DFT results

[HISS] N-on-O substitutional defect near the amorphous SiO2/amorphous InGaZnO4 heterointerface, 3.0 angstroms inside the InGaZnO4 (amorphous) from interface 1 (remark: one site in one model; a metastable level in HSE06; includes a wider rearrangement of the stack; its depth differs with its charge; the same calculation in HSE06 missed its lab check): E_t − E_v (+2/+1), a-InGaZnO4 = 1.63 eV